DFT results

r²SCAN predicts that SmGd3Al4O12 [Pm] has a net moment without the 4f moments of Sm of 7 μB per formula unit and a magnetisation without the 4f moments of Sm of 0.39 T.
r²SCAN predicts that Li2SmGdF8 [I-4] has a net moment without the 4f moments of Sm of 7 μB per formula unit and a magnetisation without the 4f moments of Sm of 0.54 T.